DFT results

At the rev-vdW-DF2 level, 1T-platinum diselenide (remark: without LO-TO splitting) shows a top optical phonon of 216 cm-1.

According to PET-OMat-S (machine-learned potential), Ca3PVO7 (space group I4mm) (remark: without LO-TO splitting) has a top optical phonon of 902 cm-1.